Relaxed structures from a DFT study of a Ga vacancy near the interface of pseudomorphic In0.5Ga0.5As on InP(001)

They can include metastable forms and reference structures, such as a clean host or a free molecule. Learned potentials proposed many of the starting structures, and made any amorphous part.

A periodic cell (As56Ga23In72P40, net moment 1 μB), relaxed in r2SCAN:
191
Lattice="11.8138 0 0 0 11.8138 0 0 0 35.5036" pbc="T T T"
As 4.38 1.593 0.776
As 10.288 1.587 0.778
As 1.538 4.359 0.782
As 7.443 4.359 0.777
As 4.378 7.497 0.778
As 10.287 7.499 0.78
As 1.538 10.264 0.778
As 7.447 10.273 0.784
In 0.011 0.024 2.224
In 5.918 0.038 2.226
Ga 8.867 2.977 2.249
In 0.01 5.935 2.225
In 5.917 5.936 2.221
Ga 2.966 2.98 2.257
Ga 2.963 8.886 2.256
Ga 8.872 8.89 2.257
As 1.621 1.483 3.705
As 7.51 1.508 3.717
As 4.316 4.478 3.707
As 10.213 4.472 3.698
As 1.609 7.4 3.709
As 7.516 7.401 3.702
As 4.321 10.382 3.699
As 10.219 10.388 3.712
In 0.01 2.981 5.142
Ga 2.98 0.028 5.187
Ga 8.858 0.038 5.187
In 5.926 3.017 5.188
Ga 2.971 5.945 5.184
Ga 8.868 5.939 5.177
In 0.014 8.899 5.172
In 5.928 8.905 5.164
As 4.354 1.504 6.649
As 10.238 1.511 6.63
As 1.595 4.462 6.618
As 4.342 7.425 6.641
As 10.217 7.42 6.631
As 1.624 10.366 6.644
As 7.489 4.523 6.684
As 7.518 10.368 6.656
In 5.92 0.004 8.148
Ga 2.964 2.989 8.067
Ga 8.909 3.031 8.065
In 0.015 5.96 8.082
Ga 2.999 8.898 8.115
Ga 8.894 8.9 8.138
In 11.798 11.805 8.105
In 5.937 6.049 8.206
As 1.592 1.511 9.513
As 4.295 4.488 9.534
As 7.486 1.621 9.564
As 10.211 4.51 9.555
As 1.602 7.426 9.554
As 4.366 10.332 9.635
As 10.174 10.406 9.597
As 7.469 7.589 9.726
Ga 2.958 0.049 10.972
In 0.012 3.003 10.958
In 5.83 3.02 11.041
Ga 2.952 5.948 11.006
Ga 8.799 5.948 11.019
In 0.002 8.938 10.975
As 8.508 0.186 11.293
In 6.029 9.187 11.426
As 10.259 7.368 12.45
As 4.353 1.415 12.478
As 10.202 1.561 12.452
As 1.61 4.426 12.466
As 7.479 4.452 12.493
As 4.322 7.409 12.461
As 1.617 10.356 12.457
In 6.159 11.471 13.43
Ga 2.963 2.902 13.909
In 5.844 5.889 13.942
Ga 2.971 8.854 13.934
In 11.788 11.789 13.885
Ga 8.809 2.947 13.954
In 0.018 5.863 13.979
Ga 9.069 8.524 14.2
As 7.434 1.32 15.225
As 4.397 10.362 15.27
As 1.566 1.472 15.369
As 4.289 4.359 15.401
As 10.201 4.379 15.415
As 1.599 7.396 15.402
As 10.197 10.305 15.387
As 7.437 7.319 15.487
Ga 2.983 11.773 16.748
In 5.9 2.818 16.795
Ga 2.945 5.878 16.832
Ga 8.797 11.806 16.806
In 11.809 2.92 16.9
Ga 8.849 5.824 16.892
In 0.001 8.821 16.912
In 5.845 8.903 16.887
As 4.342 1.335 18.293
As 10.25 1.337 18.293
As 7.405 4.412 18.288
As 1.531 4.503 18.318
As 4.361 7.263 18.305
As 10.252 7.257 18.327
As 1.558 10.421 18.281
As 7.438 10.411 18.32
In 2.952 2.924 19.865
In 8.852 2.906 19.879
In 5.901 5.857 19.892
In 11.808 5.881 19.93
In 2.942 8.833 19.866
In 8.846 8.838 19.886
In 0 11.783 19.898
In 5.89 11.792 19.918
P 1.46 1.473 21.363
P 7.363 1.467 21.382
P 4.429 4.382 21.37
P 10.33 4.378 21.371
P 1.462 7.386 21.377
P 7.361 7.365 21.362
P 4.424 10.289 21.372
P 10.343 10.295 21.37
In 2.95 5.886 22.836
In 8.853 5.884 22.837
In 2.945 11.794 22.835
In 8.857 11.79 22.84
In 5.901 2.936 22.88
In 11.81 2.93 22.873
In 5.898 8.831 22.868
In 11.808 8.843 22.881
P 4.416 1.452 24.332
P 10.325 1.452 24.333
P 1.476 4.42 24.33
P 7.382 4.422 24.336
P 4.417 7.358 24.334
P 10.323 7.358 24.331
P 1.476 10.33 24.336
P 7.381 10.319 24.328
In 2.95 2.942 25.816
In 8.859 2.942 25.817
In 5.904 5.896 25.818
In 11.812 5.895 25.814
In 2.951 8.849 25.816
In 8.857 8.847 25.816
In 5.905 11.799 25.811
In 11.811 11.803 25.818
P 1.472 1.469 27.294
P 7.377 1.466 27.29
P 4.427 4.422 27.293
P 10.335 4.423 27.292
P 1.471 7.375 27.292
P 7.378 7.375 27.295
P 4.429 10.329 27.292
P 10.334 10.328 27.292
In 0.001 2.952 28.775
In 5.908 2.95 28.774
In 2.954 5.905 28.776
In 8.862 5.904 28.776
In 0.001 8.858 28.775
In 5.908 8.859 28.775
In 2.955 11.811 28.775
In 8.861 11.811 28.775
P 4.424 1.486 30.252
P 10.33 1.486 30.252
P 1.481 4.424 30.252
P 7.388 4.423 30.253
P 4.424 7.393 30.252
P 10.331 7.392 30.252
P 1.482 10.33 30.252
P 7.388 10.331 30.253
In 0.004 0.007 31.714
In 5.911 0.007 31.715
In 0.004 5.914 31.715
In 5.911 5.916 31.715
In 2.957 2.96 31.754
In 8.865 2.961 31.755
In 2.958 8.868 31.756
In 8.864 8.867 31.755
P 1.473 1.465 33.214
P 7.381 1.464 33.214
P 4.438 4.465 33.212
P 10.346 4.464 33.215
P 1.473 7.371 33.214
P 7.379 7.373 33.217
P 4.439 10.371 33.215
P 10.347 10.37 33.212
In 2.96 0.017 34.725
In 8.869 0.015 34.723
In 0.008 2.97 34.675
In 5.914 2.971 34.67
In 2.96 5.923 34.725
In 8.868 5.925 34.726
In 0.008 8.876 34.672
In 5.915 8.881 34.678

A periodic cell (As56Ga23In72P40, net moment 1 μB), relaxed in r2SCAN:
191
Lattice="11.8138 0 0 0 11.8138 0 0 0 35.5036" pbc="T T T"
As 10.272 1.542 0.784
As 4.367 1.55 0.778
As 1.527 4.318 0.778
As 7.431 4.315 0.779
As 4.367 7.456 0.782
As 10.275 7.455 0.776
As 1.525 10.222 0.776
As 7.431 10.227 0.778
In 5.896 5.88 2.225
In 11.802 5.879 2.221
Ga 8.852 8.838 2.25
In 5.894 11.791 2.224
In 11.801 11.777 2.226
Ga 2.943 2.929 2.256
Ga 8.847 2.925 2.257
Ga 2.94 8.835 2.257
As 1.585 1.433 3.699
As 7.5 1.426 3.712
As 4.296 4.415 3.709
As 10.204 4.414 3.702
As 1.59 7.337 3.707
As 7.506 7.343 3.698
As 4.285 10.332 3.705
As 10.209 10.306 3.716
In 5.896 8.835 5.142
In 5.893 2.917 5.172
In 11.793 2.91 5.164
Ga 2.935 5.87 5.184
Ga 8.852 5.875 5.177
In 11.795 8.799 5.187
Ga 2.927 11.787 5.187
Ga 8.863 11.777 5.187
As 4.283 1.449 6.644
As 1.565 4.39 6.641
As 7.504 4.395 6.631
As 4.312 7.353 6.619
As 1.552 10.311 6.649
As 7.482 10.304 6.629
As 10.203 1.447 6.656
As 10.232 7.292 6.683
In 5.923 0.011 8.105
Ga 2.908 2.917 8.116
Ga 8.827 2.915 8.138
In 5.893 5.856 8.082
Ga 2.943 8.826 8.067
Ga 8.812 8.784 8.064
In 11.802 11.812 8.148
In 11.784 5.766 8.206
As 1.612 7.327 9.535
As 4.316 10.304 9.513
As 7.548 1.408 9.597
As 1.542 1.484 9.636
As 4.306 4.389 9.555
As 7.51 7.306 9.555
As 10.236 10.194 9.564
As 10.253 4.226 9.726
In 5.907 2.877 10.975
Ga 2.956 5.867 11.006
Ga 8.923 5.867 11.019
In 0.078 8.795 11.042
In 5.896 8.813 10.958
Ga 2.95 11.767 10.972
As 9.213 11.628 11.293
In 11.692 2.629 11.427
As 7.463 4.447 12.449
As 4.29 1.459 12.458
As 1.586 4.407 12.462
As 4.298 7.39 12.466
As 10.242 7.363 12.493
As 7.519 10.253 12.452
As 1.555 10.4 12.478
In 11.563 0.345 13.431
In 5.934 0.026 13.886
Ga 2.937 2.962 13.934
In 0.064 5.926 13.942
Ga 2.945 8.913 13.909
In 5.891 5.952 13.978
Ga 8.913 8.868 13.955
Ga 8.652 3.291 14.201
As 10.288 10.495 15.225
As 1.51 1.453 15.27
As 7.524 1.511 15.387
As 4.309 4.42 15.402
As 7.521 7.436 15.415
As 1.619 7.456 15.402
As 4.342 10.343 15.369
As 10.285 4.496 15.488
Ga 2.923 0.042 16.748
Ga 8.924 0.009 16.806
Ga 2.962 5.937 16.832
In 0.007 8.997 16.796
In 0.062 2.912 16.887
In 5.906 2.994 16.912
Ga 8.872 5.991 16.892
In 5.911 8.895 16.9
As 4.348 1.394 18.281
As 10.282 1.404 18.32
As 1.546 4.552 18.305
As 7.467 4.558 18.327
As 4.375 7.312 18.318
As 10.315 7.402 18.288
As 1.564 10.48 18.294
As 7.47 10.477 18.293
In 0.016 0.022 19.918
In 5.906 0.031 19.898
In 2.964 2.981 19.867
In 8.873 2.976 19.886
In 5.912 5.933 19.93
In 0.005 5.957 19.893
In 2.954 8.89 19.865
In 8.867 8.909 19.879
P 1.482 1.525 21.372
P 7.376 1.52 21.37
P 4.443 4.428 21.378
P 10.358 4.45 21.362
P 1.476 7.433 21.37
P 7.389 7.436 21.371
P 4.445 10.341 21.364
P 10.356 10.347 21.382
In 2.96 0.02 22.835
In 8.862 0.024 22.84
In 2.954 5.928 22.836
In 8.866 5.93 22.837
In 0.007 2.983 22.868
In 5.91 2.971 22.881
In 0.004 8.879 22.88
In 5.909 8.884 22.873
P 4.429 1.484 24.336
P 10.337 1.495 24.328
P 1.488 4.457 24.334
P 7.395 4.456 24.331
P 4.429 7.394 24.33
P 10.336 7.393 24.337
P 1.489 10.363 24.332
P 7.394 10.362 24.334
In 0 0.015 25.811
In 5.907 0.011 25.818
In 2.953 2.965 25.816
In 8.861 2.968 25.816
In 0 5.918 25.819
In 5.907 5.92 25.814
In 2.954 8.872 25.816
In 8.86 8.873 25.817
P 1.476 1.485 27.292
P 7.385 1.486 27.292
P 4.434 4.439 27.292
P 10.34 4.439 27.295
P 1.477 7.392 27.293
P 7.383 7.392 27.292
P 4.433 10.345 27.294
P 10.341 10.348 27.29
In 2.949 0.003 28.775
In 8.858 0.003 28.775
In 5.904 2.956 28.775
In 11.81 2.955 28.776
In 2.951 5.91 28.776
In 8.857 5.91 28.776
In 5.904 8.863 28.775
In 11.81 8.864 28.774
P 4.422 1.484 30.252
P 10.33 1.484 30.253
P 1.481 4.421 30.252
P 7.388 4.422 30.252
P 4.423 7.39 30.252
P 10.33 7.391 30.253
P 1.48 10.329 30.252
P 7.388 10.328 30.252
In 5.901 5.901 31.715
In 11.807 5.899 31.715
In 5.9 11.807 31.714
In 11.807 11.807 31.715
In 2.946 2.947 31.756
In 8.854 2.947 31.755
In 2.947 8.854 31.754
In 8.854 8.854 31.755
P 1.465 1.443 33.215
P 7.372 1.444 33.212
P 4.431 4.444 33.214
P 10.339 4.441 33.217
P 1.467 7.35 33.212
P 7.372 7.35 33.215
P 4.432 10.35 33.214
P 10.338 10.35 33.214
In 5.897 2.938 34.672
In 11.803 2.934 34.678
In 2.945 5.892 34.725
In 8.85 5.89 34.726
In 5.897 8.844 34.674
In 11.805 8.843 34.67
In 2.945 11.798 34.725
In 8.849 11.799 34.723

A periodic cell (As56Ga23In72P40, charge +1), relaxed in r2SCAN:
191
Lattice="11.8138 0 0 0 11.8138 0 0 0 35.5036" pbc="T T T"
As 4.371 1.535 0.777
As 10.279 1.525 0.787
As 1.533 4.3 0.782
As 7.436 4.297 0.776
As 4.372 7.439 0.785
As 10.277 7.44 0.777
As 1.528 10.206 0.775
As 7.436 10.203 0.784
Ga 8.85 2.906 2.249
In 5.897 5.853 2.216
In 11.802 5.862 2.212
Ga 2.936 8.814 2.248
In 5.893 11.768 2.211
In 11.804 11.756 2.223
Ga 2.949 2.908 2.253
Ga 8.851 8.807 2.254
As 1.593 1.409 3.701
As 7.497 1.406 3.703
As 4.301 4.393 3.716
As 10.205 4.393 3.7
As 1.591 7.311 3.706
As 7.509 7.295 3.709
As 4.283 10.31 3.699
As 10.209 10.282 3.717
In 11.806 2.902 5.147
In 5.88 8.79 5.115
In 5.896 2.887 5.167
Ga 2.934 5.847 5.181
Ga 8.855 5.827 5.192
In 11.788 8.765 5.176
Ga 2.931 11.761 5.182
Ga 8.856 11.758 5.165
As 10.217 1.421 6.63
As 4.306 7.323 6.625
As 1.553 10.275 6.637
As 7.48 10.257 6.591
As 4.285 1.429 6.655
As 7.507 4.333 6.67
As 1.571 4.368 6.651
As 10.235 7.252 6.689
Ga 8.799 8.747 8.034
Ga 2.908 2.897 8.125
Ga 8.903 2.879 8.141
In 5.89 5.828 8.082
Ga 2.917 8.786 8.062
In 5.864 11.695 8.053
In 0.003 11.795 8.112
In 11.784 5.732 8.216
As 7.479 1.346 9.55
As 7.504 7.287 9.547
As 10.158 10.244 9.5
As 4.273 10.258 9.528
As 1.528 1.465 9.632
As 4.312 4.362 9.567
As 1.565 7.334 9.555
As 10.267 4.185 9.767
In 5.894 2.869 11.049
Ga 2.934 5.858 11.009
Ga 8.913 5.856 11.011
In 5.874 8.776 10.951
In 0.013 8.851 11.035
Ga 2.932 11.762 10.969
As 8.974 11.798 11.04
In 11.699 2.563 11.463
As 7.459 10.323 12.378
As 4.253 1.454 12.478
As 1.559 4.404 12.463
As 7.469 4.449 12.462
As 4.275 7.377 12.469
As 10.223 7.373 12.475
As 1.536 10.411 12.482
In 11.741 0.433 13.6
In 5.905 0.042 13.908
Ga 2.955 3.019 13.945
In 0.054 5.95 13.939
Ga 2.933 8.917 13.909
Ga 8.914 8.941 13.885
In 5.897 5.978 13.984
Ga 8.651 3.297 14.222
As 10.288 10.548 15.187
As 1.591 1.544 15.368
As 7.509 1.525 15.391
As 4.326 4.455 15.415
As 1.61 7.471 15.4
As 7.534 7.498 15.371
As 4.331 10.343 15.375
As 10.283 4.52 15.485
Ga 2.958 0.044 16.795
Ga 8.921 0.038 16.802
Ga 2.964 5.965 16.842
In 0.001 9.029 16.78
In 0.047 2.966 16.936
In 5.909 3.016 16.93
Ga 8.873 6.038 16.873
In 5.92 8.908 16.903
As 4.367 1.413 18.304
As 10.279 1.42 18.324
As 1.56 4.587 18.324
As 7.477 4.596 18.313
As 4.382 7.333 18.32
As 10.319 7.434 18.274
As 1.557 10.494 18.295
As 7.48 10.495 18.285
In 0.016 0.04 19.929
In 5.927 0.045 19.913
In 2.968 2.999 19.885
In 8.873 3.006 19.887
In 5.916 5.95 19.936
In 0.007 5.991 19.901
In 2.957 8.908 19.872
In 8.871 8.926 19.883
P 1.485 1.539 21.375
P 7.389 1.541 21.372
P 4.452 4.444 21.381
P 10.364 4.471 21.357
P 1.483 7.454 21.375
P 7.395 7.452 21.369
P 4.454 10.356 21.361
P 10.36 10.361 21.384
In 2.967 0.031 22.841
In 8.868 0.039 22.847
In 2.959 5.941 22.843
In 8.87 5.944 22.842
In 0.009 2.998 22.872
In 5.916 2.982 22.889
In 0.008 8.894 22.89
In 5.913 8.894 22.878
P 4.435 1.494 24.337
P 10.345 1.507 24.329
P 1.493 4.466 24.335
P 7.403 4.467 24.333
P 4.436 7.404 24.332
P 10.342 7.403 24.338
P 1.497 10.374 24.334
P 7.399 10.372 24.332
In 0.006 0.024 25.815
In 5.912 0.017 25.822
In 2.958 2.972 25.82
In 8.866 2.975 25.82
In 0.005 5.925 25.823
In 5.912 5.926 25.818
In 2.959 8.879 25.82
In 8.864 8.88 25.82
P 1.483 1.49 27.294
P 7.391 1.49 27.293
P 4.44 4.443 27.293
P 10.346 4.443 27.297
P 1.483 7.396 27.294
P 7.389 7.396 27.294
P 4.439 10.349 27.295
P 10.347 10.353 27.29
In 2.954 0.004 28.778
In 8.862 0.004 28.776
In 0.001 2.957 28.777
In 5.908 2.957 28.776
In 2.955 5.91 28.777
In 8.861 5.911 28.779
In 0 8.865 28.775
In 5.907 8.863 28.777
P 4.429 1.482 30.254
P 10.335 1.482 30.254
P 1.486 4.419 30.254
P 7.393 4.419 30.255
P 4.428 7.388 30.254
P 10.336 7.389 30.254
P 1.486 10.326 30.254
P 7.394 10.326 30.252
In 5.904 5.895 31.713
In 11.811 5.894 31.715
In 5.905 11.801 31.713
In 11.81 11.802 31.714
In 2.95 2.942 31.754
In 8.858 2.941 31.755
In 2.951 8.849 31.754
In 8.857 8.849 31.753
P 1.47 1.435 33.216
P 7.378 1.433 33.215
P 4.436 4.436 33.215
P 10.345 4.433 33.219
P 1.471 7.342 33.215
P 7.376 7.342 33.215
P 4.437 10.341 33.217
P 10.341 10.343 33.215
In 5.899 2.925 34.665
In 11.806 2.922 34.675
In 2.946 5.88 34.722
In 8.852 5.878 34.72
In 5.898 8.831 34.671
In 11.804 8.833 34.665
In 2.945 11.786 34.72
In 8.852 11.784 34.723

A periodic cell (As56Ga23In72P40, charge +1), relaxed in r2SCAN:
191
Lattice="11.8138 0 0 0 11.8138 0 0 0 35.5036" pbc="T T T"
As 4.379 1.611 0.774
As 10.284 1.614 0.784
As 1.535 4.378 0.785
As 7.443 4.376 0.776
As 4.374 7.517 0.781
As 10.284 7.519 0.776
As 1.536 10.281 0.776
As 7.442 10.292 0.786
In 0.013 0.048 2.211
In 5.916 0.061 2.223
Ga 2.97 3.002 2.248
In 0.01 5.963 2.216
In 5.918 5.955 2.211
Ga 8.87 8.911 2.248
Ga 8.869 3.009 2.254
Ga 2.958 8.908 2.253
As 1.623 1.506 3.698
As 7.51 1.534 3.717
As 4.315 4.505 3.705
As 10.21 4.521 3.709
As 1.605 7.424 3.716
As 7.514 7.424 3.699
As 4.313 10.407 3.701
As 10.222 10.411 3.703
In 0.026 3.026 5.115
In 5.913 8.915 5.147
Ga 2.975 0.056 5.182
Ga 8.863 0.058 5.165
In 5.931 3.052 5.176
Ga 2.971 5.97 5.181
Ga 8.863 5.99 5.192
In 0.009 8.93 5.167
As 4.353 1.541 6.637
As 10.239 1.559 6.592
As 1.599 4.492 6.624
As 7.502 10.395 6.63
As 7.484 4.566 6.689
As 4.334 7.448 6.65
As 10.212 7.483 6.67
As 1.621 10.388 6.655
Ga 8.92 3.07 8.033
In 5.901 0.021 8.112
In 0.041 0.121 8.053
Ga 2.988 3.031 8.062
In 0.015 5.988 8.082
Ga 2.997 8.919 8.125
Ga 8.817 8.938 8.14
In 5.934 6.084 8.217
As 1.633 1.558 9.528
As 7.56 1.573 9.498
As 10.215 4.529 9.547
As 4.34 4.482 9.556
As 1.593 7.454 9.567
As 4.378 10.35 9.632
As 10.24 10.471 9.55
As 7.453 7.631 9.767
As 8.742 0.019 11.038
Ga 2.974 0.053 10.969
In 0.03 3.038 10.951
In 5.892 2.964 11.035
Ga 2.97 5.958 11.01
Ga 8.806 5.96 11.011
In 0.011 8.946 11.049
In 6.02 9.251 11.463
As 10.259 1.49 12.378
As 4.371 1.404 12.483
As 1.629 4.437 12.469
As 7.497 4.442 12.475
As 4.346 7.411 12.464
As 10.25 7.366 12.463
As 1.652 10.361 12.478
In 5.979 11.379 13.599
Ga 2.973 2.898 13.908
Ga 8.806 2.874 13.886
In 5.851 5.865 13.939
Ga 2.951 8.796 13.946
In 0 11.772 13.908
In 0.007 5.836 13.984
Ga 9.069 8.518 14.223
As 7.432 1.265 15.186
As 1.575 1.471 15.374
As 4.297 4.343 15.4
As 10.186 4.316 15.372
As 1.581 7.358 15.414
As 4.315 10.271 15.369
As 10.211 10.289 15.392
As 7.437 7.294 15.485
In 5.903 2.781 16.778
Ga 2.942 5.848 16.843
Ga 2.947 11.769 16.795
Ga 8.798 11.776 16.803
In 11.8 2.904 16.903
Ga 8.846 5.775 16.874
In 5.858 8.847 16.936
In 11.81 8.795 16.93
As 4.348 1.318 18.296
As 10.24 1.318 18.286
As 7.4 4.376 18.274
As 1.524 4.48 18.32
As 4.347 7.225 18.325
As 10.243 7.216 18.314
As 1.538 10.398 18.304
As 7.441 10.393 18.324
In 2.949 2.905 19.872
In 8.848 2.885 19.884
In 5.9 5.819 19.9
In 11.804 5.862 19.936
In 2.938 8.813 19.885
In 8.847 8.806 19.887
In 5.89 11.772 19.929
In 11.793 11.766 19.913
P 1.452 1.456 21.361
P 7.359 1.451 21.384
P 4.423 4.359 21.376
P 10.325 4.36 21.37
P 7.356 7.34 21.356
P 1.454 7.368 21.381
P 4.421 10.273 21.375
P 10.33 10.271 21.373
In 2.947 5.871 22.843
In 8.85 5.868 22.842
In 2.939 11.781 22.84
In 8.851 11.773 22.848
In 5.898 2.918 22.89
In 11.806 2.917 22.878
In 5.897 8.812 22.871
In 11.804 8.829 22.889
P 4.409 1.439 24.335
P 10.32 1.44 24.333
P 1.47 4.408 24.332
P 7.378 4.41 24.338
P 4.413 7.346 24.335
P 10.317 7.346 24.333
P 1.471 10.319 24.337
P 7.374 10.305 24.329
In 2.947 2.934 25.82
In 8.857 2.933 25.82
In 5.902 5.888 25.822
In 11.809 5.887 25.818
In 2.949 8.841 25.819
In 8.854 8.838 25.82
In 5.901 11.789 25.815
In 11.808 11.796 25.822
P 1.467 1.465 27.295
P 7.372 1.461 27.29
P 4.423 4.418 27.294
P 10.33 4.418 27.294
P 1.466 7.371 27.293
P 7.373 7.37 27.297
P 4.423 10.324 27.294
P 10.329 10.324 27.293
In 5.906 2.949 28.775
In -0.001 2.952 28.776
In 2.952 5.904 28.777
In 8.86 5.904 28.778
In 5.906 8.858 28.777
In 11.812 8.858 28.776
In 2.953 11.811 28.777
In 8.859 11.811 28.776
P 4.421 1.489 30.254
P 10.326 1.489 30.252
P 1.478 4.427 30.254
P 7.384 4.426 30.254
P 4.42 7.396 30.253
P 10.327 7.396 30.255
P 1.478 10.334 30.254
P 7.385 10.334 30.254
In 0.003 0.015 31.712
In 5.911 0.014 31.713
In 0.003 5.921 31.713
In 5.91 5.922 31.714
In 2.956 2.968 31.754
In 8.864 2.968 31.753
In 2.957 8.874 31.754
In 8.863 8.875 31.755
P 1.469 1.475 33.216
P 7.379 1.474 33.214
P 4.435 4.475 33.215
P 10.344 4.474 33.215
P 1.47 7.381 33.215
P 7.375 7.384 33.219
P 4.437 10.381 33.215
P 10.342 10.384 33.215
In 2.961 0.031 34.719
In 8.868 0.034 34.723
In 0.008 2.986 34.671
In 5.916 2.984 34.665
In 2.96 5.938 34.722
In 8.869 5.939 34.72
In 0.007 8.892 34.664
In 5.914 8.895 34.675

A periodic cell (As56Ga23In72P40, charge -1, net moment 2 μB), relaxed in r2SCAN:
191
Lattice="11.8138 0 0 0 11.8138 0 0 0 35.5036" pbc="T T T"
As 4.374 1.569 0.778
As 10.283 1.566 0.781
As 1.532 4.338 0.779
As 7.439 4.337 0.777
As 4.374 7.476 0.779
As 10.281 7.477 0.778
As 1.532 10.245 0.778
As 7.437 10.248 0.781
In 5.903 0.002 2.233
In 5.907 5.907 2.227
In 11.812 5.907 2.227
In 0.003 11.812 2.233
Ga 8.856 2.948 2.258
Ga 2.953 2.953 2.259
Ga 2.953 8.861 2.259
Ga 8.864 8.866 2.258
As 1.609 1.461 3.71
As 7.507 1.46 3.709
As 4.305 4.445 3.705
As 10.212 4.439 3.698
As 1.6 7.37 3.705
As 7.507 7.375 3.698
As 4.296 10.354 3.71
As 10.212 10.354 3.709
Ga 2.953 0 5.21
Ga 8.86 0 5.202
In 5.902 2.949 5.175
In 11.811 2.946 5.169
Ga 2.953 5.907 5.189
Ga 8.86 5.907 5.172
In 0.004 8.865 5.176
In 5.908 8.868 5.169
As 10.221 1.482 6.642
As 1.591 4.426 6.634
As 7.489 4.447 6.624
As 4.314 7.388 6.634
As 10.23 7.367 6.624
As 7.497 10.332 6.642
As 4.331 1.467 6.663
As 1.574 10.348 6.663
Ga 2.936 2.936 8.113
Ga 8.842 2.967 8.106
In 0.002 5.901 8.122
In 5.903 5.914 8.122
Ga 8.876 8.848 8.106
Ga 2.969 8.878 8.113
In 5.966 0.022 8.175
In 11.753 11.793 8.175
As 1.56 1.492 9.582
As 7.61 1.47 9.604
As 4.309 4.414 9.558
As 10.233 4.415 9.568
As 1.596 7.4 9.558
As 7.485 7.399 9.568
As 4.345 10.322 9.582
As 10.108 10.344 9.604
Ga 2.953 0 11
In 5.953 2.93 11.013
Ga 2.953 5.907 11.03
Ga 8.859 5.907 10.999
In 11.766 8.885 11.013
In 11.738 2.895 11.135
In 5.981 8.919 11.135
As 10.017 1.349 12.323
As 7.702 10.465 12.322
As 4.346 1.446 12.472
As 1.59 4.433 12.473
As 7.502 4.451 12.486
As 4.315 7.382 12.473
As 10.217 7.363 12.486
As 1.559 10.369 12.472
In 11.715 0.07 13.875
Ga 2.963 2.939 13.899
Ga 8.933 2.925 13.855
Ga 2.942 8.876 13.899
Ga 8.787 8.89 13.854
In 6.004 11.745 13.874
In 0.004 5.903 13.966
In 5.902 5.912 13.966
As 1.578 1.495 15.363
As 7.521 1.508 15.365
As 4.304 4.393 15.399
As 10.212 4.402 15.402
As 1.602 7.422 15.399
As 7.508 7.413 15.402
As 4.328 10.32 15.363
As 10.199 10.307 15.365
Ga 2.953 0.001 16.785
Ga 8.86 0 16.794
Ga 2.953 5.907 16.82
Ga 8.86 5.907 16.821
In 5.918 2.935 16.871
In 0.005 2.95 16.88
In 5.901 8.865 16.88
In 11.802 8.88 16.871
As 4.358 1.375 18.302
As 10.272 1.373 18.308
As 1.541 4.53 18.315
As 7.449 4.521 18.312
As 4.365 7.285 18.315
As 10.272 7.294 18.312
As 1.549 10.439 18.302
As 7.448 10.442 18.308
In 0.004 0.001 19.907
In 5.903 0 19.908
In 8.865 2.949 19.864
In 2.956 2.953 19.864
In 5.909 5.902 19.913
In 11.812 5.913 19.913
In 2.951 8.862 19.864
In 8.856 8.866 19.864
P 1.472 1.5 21.377
P 7.375 1.498 21.375
P 4.437 4.406 21.379
P 10.344 4.409 21.377
P 1.47 7.408 21.379
P 7.377 7.406 21.377
P 4.436 10.315 21.377
P 10.346 10.316 21.375
In 2.954 0 22.834
In 8.861 0 22.831
In 2.954 5.907 22.834
In 8.861 5.907 22.833
In 0.001 2.955 22.873
In 5.909 2.952 22.874
In 5.906 8.86 22.873
In 11.812 8.862 22.874
P 4.425 1.469 24.338
P 10.331 1.47 24.336
P 1.483 4.438 24.338
P 7.39 4.438 24.338
P 4.424 7.376 24.338
P 10.331 7.376 24.338
P 1.482 10.346 24.338
P 7.39 10.345 24.336
In 0 0.001 25.814
In 5.908 0 25.814
In 2.954 2.954 25.814
In 8.861 2.954 25.814
In 0 5.907 25.815
In 5.907 5.907 25.815
In 2.953 8.861 25.814
In 8.86 8.861 25.814
P 1.475 1.477 27.296
P 7.382 1.477 27.295
P 4.432 4.431 27.296
P 10.339 4.431 27.296
P 1.475 7.384 27.296
P 7.382 7.384 27.296
P 4.432 10.338 27.296
P 10.338 10.338 27.295
In 2.954 0 28.776
In 8.861 0 28.776
In 0 2.954 28.775
In 5.907 2.953 28.775
In 2.953 5.907 28.776
In 8.86 5.907 28.776
In 0 8.861 28.775
In 5.907 8.861 28.775
P 4.425 1.485 30.254
P 10.332 1.485 30.254
P 1.482 4.423 30.254
P 7.389 4.423 30.254
P 4.425 7.392 30.254
P 10.332 7.392 30.254
P 1.482 10.33 30.254
P 7.389 10.329 30.254
In 0 0 31.716
In 5.907 0 31.716
In 0 5.907 31.716
In 5.907 5.907 31.716
In 2.953 2.953 31.756
In 8.861 2.954 31.756
In 2.954 8.861 31.756
In 8.86 8.86 31.756
P 1.47 1.454 33.215
P 7.378 1.454 33.215
P 4.436 4.454 33.214
P 10.343 4.453 33.215
P 1.471 7.361 33.214
P 7.377 7.361 33.215
P 4.437 10.36 33.215
P 10.342 10.36 33.215
In 2.953 0 34.727
In 8.86 0 34.728
In 5.906 2.954 34.675
In 11.812 2.952 34.677
In 2.953 5.907 34.728
In 8.86 5.907 34.727
In 0 8.86 34.675
In 5.908 8.862 34.677
